First-principles data

mBEEF run on RuPtAl2 in Cmcm (remark: doubtful: it includes the strain energy of another functional's geometry) finished: total energy with respect to the P4/mmm configuration with 67% unlike-atom pairs = 40.51 meV per atom